Ta₂NbWCu₂ (Cmmm, No. 65); MACE-MPA-0 (machine-learned potential) (remark: doubtful: the cell is unstable against strain in DFT); shear modulus (Hill average) 43.59 GPa; Young's modulus (Hill average) 121.2 GPa; Poisson's ratio (Hill average) 0.390; longitudinal speed of sound in a polycrystal 4.243 km/s; transverse speed of sound in a polycrystal 1.801 km/s; elastic Debye temperature 241.7 K
Ag₂CdSiS₂Te₂ (Fmm2, No. 42); GGA-PBEsol; shear modulus (Hill average) 15.18 GPa; Young's modulus (Hill average) 41.66 GPa; highest zone-centre vibration of the computed cell 443.0 cm⁻¹; Poisson's ratio (Hill average) 0.373; longitudinal speed of sound in a polycrystal 3.706 km/s; transverse speed of sound in a polycrystal 1.670 km/s
Rh₂ZnAl (P4/mmm, No. 123); MACE-MPA-0 (machine-learned potential); shear modulus (Hill average) 92.80 GPa; Young's modulus (Hill average) 236.1 GPa; elastic constant C11 286.0 GPa; elastic constant C12 120.3 GPa; elastic constant C13 122.7 GPa; elastic constant C33 253.1 GPa
Mg₂LuAs₂ (P3̄m1, No. 164); PET-OMAD-S (machine-learned potential); shear modulus (Hill average) 24.24 GPa; Young's modulus (Hill average) 64.15 GPa; elastic constant C11 85.08 GPa; elastic constant C12 53.10 GPa; elastic constant C13 43.82 GPa; elastic constant C33 93.24 GPa